DFT results

Q: What does SevenNet-l3i5 (machine-learned potential) give for O substituting for N (next to 4 Nb and 2 Ta) in TaNbN2 [Pmm2] (1 in 16)?
A: The substitution energy is -1.18 eV.

Task: estimate the DFT-PBEsol result for the (11-20) surface of Ga2NP [P3m1] (3.5 Å film).
Answer: theoretical band gap 2.28 eV

Q: What does DFT (r2SCAN) give for the (11-20) surface of NiAs-type PtSn [P63/mmc] (8.2 Å film)?
A: The work function is 4.67 eV.

Task: estimate the r2SCAN+D3(BJ) result for Bi substituting for Se in Sn2S3Se [R-3m] (1 in 4) (remark: doubtful: the moment doesn't fit the electron count, so bands are partly filled on this k-mesh).
Answer: net spin moment of the cell 0.678 μB and largest spin moment on one atom 0.142 μB